Pca2_1 HfO2 (010) slab in vacuum (8 cation layers), polar axis [001], H2O-covered surfaces (2 H2O/26 Å² each) | one-shot HSE06 on r2SCAN+rVV10 orbitals and geometries (remark: this method missed its lab check; sensitive to the arrangement of H; the k-mesh can miss a band edge) | depth of the bulk valence band maximum below the average of the two surface vacuum levels: 8.02 eV
a free-standing (110) film of 6 cation layers cut from tetragonal (P42/nmc) ZrO2, indexed on a 3.6 × 3.6 × 5.2 Å cell, with 1 × (O replaced by NH) on each face per 26 Å² cell | HSE06 on r2SCAN+rVV10 geometries (remark: this method missed its lab check; it may have no barrier to the lower form; sensitive to the arrangement of H; only metastable; the k-mesh can miss a band edge) | depth of the bulk valence band maximum below the average of the two surface vacuum levels: 7.87 eV
a free-standing (001) film of 2 cation layers cut from polar orthorhombic (Pca21) Hf0.5Zr0.5O2, polar axis c, Hf and Zr in alternate planes, with 2 H2O taken up on each face and 1 × (H⁺ taken off on the positive face and H⁺ added on the negative face) per 26 Å² cell | HSE06 on r2SCAN+rVV10 geometries (remark: not checked against measurements; sensitive to the arrangement of H; the k-mesh can miss a band edge) | ionization potential E_vac − E_VBM at the positively polarized surface: 6.81 eV | ionization energy of the negative polar surface: 6.95 eV | E_vac − E_CBM at the positive polar face: 0.92 eV | electron affinity (negative polarization face): 1.06 eV | calculated E_gap (counting any surface states): 5.9 eV